First-principles data

Calculations on atomic S adsorbed on Si(111), with one H on each top Si atom (coverage 0.87 per nm², reacted: SH (with H from the surface, on Si)) with rev-vdW-DF2//r2SCAN+rVV10 (remark: not checked against measurements; other products may be lower) yield a reactive chemisorption energy, gas-phase reference (negative = exothermic) of -3.83 eV.